Mn₂CrTe₃ (Ibam) / r2SCAN / total magnetic moment per atom: 0.00 Bohr magnetons per atom
Ti₃Mn₄Al (P4/mmm) / r2SCAN / total magnetic moment per atom: 0.78 Bohr magnetons per atom
Na3TbHfO5 (P-1) / r2SCAN (remark: 4f moments left out) / total magnetic moment per atom: 0.00 Bohr magnetons per atom
Sc₆O₅ (C2/m) / r2SCAN / total magnetic moment per atom: 0.00 Bohr magnetons per atom
RbAgFeF6 (Cccm) / r2SCAN+U / total magnetic moment per atom: 0.00 Bohr magnetons per atom
indium(III) selenide (R3m) / r2SCAN+rVV10 / total magnetic moment per atom: 0.00 Bohr magnetons per atom
ScNi₂Pd₄ (P2₁/m) / r2SCAN (remark: the magnetic order is undecided) / total magnetic moment per atom: 0.23 Bohr magnetons per atom
In₂WN₂ (P6₃/mmc) / r2SCAN+rVV10 / total magnetic moment per atom: 0.00 Bohr magnetons per atom
Be₄O₂(CON₂) (Amm2) / r2SCAN / total magnetic moment per atom: 0.00 Bohr magnetons per atom
Be₁₃Si₃B₆C₂ (P-4m2) / r2SCAN / total magnetic moment per atom: 0.00 Bohr magnetons per atom
spinel magnesium ferrite / r2SCAN+U / total magnetic moment per atom: 0.00 Bohr magnetons per atom; vs observed: saturation moment per atom = 0.157 μB (spinel)
Ir₂PdGe (P2₁/m) / r2SCAN / total magnetic moment per atom: 0.00 Bohr magnetons per atom
NiNb₂N₄ (C2/m) / r2SCAN (remark: the magnetic order is undecided) / total magnetic moment per atom: 0.03 Bohr magnetons per atom
Ca₃Ti₃Cu₄ (Amm2) / r2SCAN / total magnetic moment per atom: 0.00 Bohr magnetons per atom
Ca₂MoO₄ (Fd-3m) / r2SCAN / total magnetic moment per atom: 0.00 Bohr magnetons per atom
Zn₂Ga₃Ge₅ (Pmma) / r2SCAN / total magnetic moment per atom: 0.00 Bohr magnetons per atom
SrCdGa₄O₈ (Imm2) / r2SCAN / total magnetic moment per atom: 0.00 Bohr magnetons per atom
Ba2Ga2Se5 (Pbca) / r2SCAN / total magnetic moment per atom: 0.00 Bohr magnetons per atom
Fe₂Ti₈O₁₉ (P-1) / r2SCAN+U / total magnetic moment per atom: 0.00 Bohr magnetons per atom
bismuth oxide (P3₁) / r2SCAN / total magnetic moment per atom: 0.00 Bohr magnetons per atom
Li4HgS3 (P-4m2) / HSEsol / total magnetic moment per atom: 0.00 Bohr magnetons per atom
ZrSnGe (Fdd2) / r2SCAN / total magnetic moment per atom: 0.00 Bohr magnetons per atom
AgCuAl2S4 (I-4) / r2SCAN / total magnetic moment per atom: 0.00 Bohr magnetons per atom
Sr2CrRuO6 (R-3) / r2SCAN / total magnetic moment per atom: 0.00 Bohr magnetons per atom
CuMgAuO₂ (Cccm) / r2SCAN / total magnetic moment per atom: 0.00 Bohr magnetons per atom
SrSiH₆ (C2/c) / r2SCAN / total magnetic moment per atom: 0.00 Bohr magnetons per atom
AlHfVO₆ (Pna2₁) / r2SCAN / total magnetic moment per atom: 0.00 Bohr magnetons per atom
V3AlBi (P21/m) / r2SCAN+rVV10 / total magnetic moment per atom: 0.00 Bohr magnetons per atom
BeSi2O5 (Pmmn) / HSE06 / total magnetic moment per atom: 0.00 Bohr magnetons per atom
Rb2C2 (P-62m) / r2SCAN / total magnetic moment per atom: 0.00 Bohr magnetons per atom
NiSc₂O₅ (P-1) / HSE06 (remark: the magnetic order is undecided) / total magnetic moment per atom: 0.12 Bohr magnetons per atom
Mg₂O(CN₂) (P-4m2) / r2SCAN+rVV10 / total magnetic moment per atom: 0.00 Bohr magnetons per atom